Calculated properties

K$_4$AgCuSiF$_{12}$ [#109]
functional: r²SCAN+U+rVV10
rigidity modulus: 17 GPa
elastic modulus: 44 GPa